- Sr<sub>3</sub>Ti<sub>2</sub>O<sub>7</sub> (001) [I4/mmm]/HgI<sub>2</sub> (001) [P4<sub>2</sub>/nmc]: r2SCAN+rVV10 work of separation (WoS) 0.353 J/m2, closest atomic contact across the interface 2.45 Å, interfacial dipole -1.17 eV
- Bi (01-12) [R-3m]/BaZrO<sub>3</sub> (100) [Pm-3m]: r2SCAN+rVV10 (remark: this method failed a lab check: work of separation) work of separation (WoS) 0.511 J/m2